DFT results

Formula & Case & Theory & Remark & Result \\
\hline
O vacancy in an Mo(110)–m-HfO$_2$(010)–Mo(110) sandwich containing 5.6 surplus O atoms per nm² & 1.7 Å from the electrode's outer plane at interface 2, at a site bonded to 2 Hf + 2 Mo, 9.4×10¹³ per cm² & LAK & one site in one model & number of electrons transferred from the defect to the electrode (Bader) 0.92 \\
F on O's site in a stack of monoclinic HfO2(001) between TiN(111) electrodes & 2.2 Å from the electrode's outer plane at interface 1, at a site bonded to 2 Hf + 1 Ti, 6.3×10¹³ per cm² & DFT (PBEsol) & one site in one model & number of electrons transferred from the defect to the electrode (Bader) 0.21; Bader charge of the F atom -0.82 e \\
an O vacancy in a stack of amorphous Al2O3 between Mo(110) electrodes with 6.2 more O per nm² & 1.2 Å from the electrode's outer plane at interface 2, at a site bonded to 1 Al + 3 Mo, 8.9×10¹³ per cm² & DFT (PBEsol) & one site in one model & number of electrons transferred from the defect to the electrode (Bader) 0.92 \\
N_O substitution in the W(110)/amorphous SiO$_2$/W(110) sandwich containing 1.8 extra O per nm² & 1.3 Å from the electrode's outer plane at interface 1, at a site bonded to 1 Si + 2 W, 8.8×10¹³ per cm² & DFT (r2SCAN) & one site in one model & number of electrons transferred from the defect to the electrode (Bader) -0.39; shortest bond distance from the N atom, to a neighboring Si 1.75 Å; Bader charge of the N atom -1.83 e \\
Si on Hf's site in a stack of monoclinic HfO2(010) between Pt(111) electrodes & 3.2 Å from the electrode's outer plane at interface 1, in the monoclinic HfO2, at a site bonded to 7 O, 9.4×10¹³ per cm² & hybrid DFT (HSE06) & one site in one model; the defect moves or rebonds away from this site; run without spin & number of electrons transferred from the defect to the electrode (Bader) -0.10; Bader charge of the Si atom 3.30 e \\
substitutional C at the O site in an amorphous HfO$_2$ stack between TaN(001) electrodes with 4.8 extra O/nm² & 2.0 Å from the electrode's outer plane at interface 1, at a site bonded to 2 Hf + 1 Ta, 8.0×10¹³ per cm² & DFT (PBEsol) & one site in one model & number of electrons transferred from the defect to the electrode (Bader) -0.52; Bader charge of the C atom -1.60 e \\
Ru on Si's site in a stack of amorphous SiO2 between Ru(0001) electrodes with 1.1 more O per nm² & 2.1 Å from the electrode's outer plane at interface 1, at a site bonded to 4 O, 10.5×10¹³ per cm² & DFT (r2SCAN) & one site in one model; includes another atom's leaving its site & number of electrons transferred from the defect to the electrode (Bader) -0.89; shortest bond distance from the Ru atom, to a neighboring O 1.93 Å; Bader charge of the Ru atom 0.85 e \\
O vacancy in a stack of orthorhombic Hf0.5Zr0.5O2 between TiN(111) electrodes & 1.1 Å from the electrode's outer plane at interface 1, at a site bonded to 3 Ti + 1 Zr, 6.3×10¹³ per cm² & DFT (PBEsol) & one site in one model & number of electrons transferred from the defect to the electrode (Bader) 0.81 \\
F on O's site in a stack of orthorhombic Hf0.5Zr0.5O2 between W(001) electrodes with 6.0 more O per nm² & 1.9 Å from the electrode's outer plane at interface 2, at a site bonded to 1 Hf + 2 W, 7.5×10¹³ per cm² & DFT (PBEsol) & one site in one model & number of electrons transferred from the defect to the electrode (Bader) 0.46; Bader charge of the F atom -0.79 e \\
V_O defect in the TiN(001)–a-ZrO$_2$–TiN(001) sandwich & 2.0 Å from the electrode's outer plane at interface 1, at a site bonded to 1 Ti + 3 Zr, 8.6×10¹³ per cm² & DFT (PBEsol) & one site in one model & number of electrons transferred from the defect to the electrode (Bader) 0.75 \\
an O vacancy in a stack of amorphous Al2O3 between W(110) electrodes with 6.2 more O per nm² & 1.4 Å from the electrode's outer plane at interface 2, at a site bonded to 1 Al + 3 W, 8.8×10¹³ per cm² & DFT (PBEsol) & one site in one model & number of electrons transferred from the defect to the electrode (Bader) 1.02 \\
Si occupying one Hf site in a monoclinic HfO$_2$(010) stack with W(110) top and bottom electrodes and extra O at an areal density of 5.6 nm⁻² & 2.0 Å from the electrode's outer plane at interface 1, at a site bonded to 6 O, 9.4×10¹³ per cm² & LAK & one site in one model; includes another atom's leaving its site & number of electrons transferred from the defect to the electrode (Bader) -0.54; Bader charge of the Si atom 2.28 e \\